DFT results

Crystal & System & Theory & Remark & Result \\
\hline
WOCl2 adsorbed on W(110) & - & r2SCAN+rVV10//rev-vdW-DF2 & the same calculation in rev-vdW-DF2 missed its lab check; may be bound too weakly, as this method favours another spin; some starts fell apart, so it may be short-lived & adsorbate binding energy (negative = attractive) -5.51 eV; formation energy relative to W(s), HCl(g), H2O(g) and H2(g) -3.97 eV \\
gas-phase oxidative addition Ru(cod)(CO)2 + H2 → RuH2(cod)(CO)2 & cod: 1,5-cyclooctadiene & transition-state theory with Eckart tunneling on PW6B95-D3(BJ)//ωB97X-D3(BJ) & the same calculation in ωB97M-V missed its lab check on rates; in ωB97M-V at 300 °C it's limited by collisions, so only an upper bound; overstated, as the saddle lies below the reactants; may be far slower at low pressure & log10 k_HPL at 100 °C (k in cm³/molecule/s) -8.8; log10 k_HPL at 200 °C (k in cm³/molecule/s) -8.9; log10 k_HPL at 300 °C (k in cm³/molecule/s) -9.3; log10 k_HPL at 400 °C (k in cm³/molecule/s) -9.7 \\
free-standing (100) slab of polar orthorhombic (Pca21) ZrO2 with 6 cation layers & polarization along c, NH3 adsorbed on both sides, 2 per side per 26 Å² surface cell & r2SCAN+rVV10 & not checked against measurements; the lowest empty level may be a vacuum state; sensitive to the arrangement of H; the k-mesh can miss a band edge & mean of the top- and bottom-surface EAs 0.49 eV; calculated energy gap (counting any surface states) 4.0 eV \\
H interstitial in amorphous In-Ga-Zn-O (In:Ga:Zn = 3:1:1) & - & DD-PBE0 & a learned potential made the glass; the activation energy is too high, to judge by measurements & standard deviation over samples of the barrier to long-range migration out of the deepest site, charge state +1 0.15 eV \\